Within AM05, cadmium silicon diphosphide [I-42d] is found to have a calculated minimum direct energy gap of 1.32 eV. Experiment gives CdSiP2 (I-42d) a smallest direct gap of 2.75 eV (chalcopyrite, 300 K, A, B, C transitions unresolved, electroreflectance).